First-principles data

Q: What does r²SCAN give for MgGa5O8 [F-43m]?
A: The electrons per atom (filled shells, Ga 4s) is 0.6, the band centre from the Fermi level (filled shells, Ga 4s) is -9.52 eV, the electrons per atom (filled shells, Ga 4p) is 0.8, the band centre from the Fermi level (filled shells, Ga 4p) is -8.02 eV, the electrons per atom (filled shells, O 2p) is 5.0 and the band centre from the Fermi level (filled shells, O 2p) is -7.22 eV.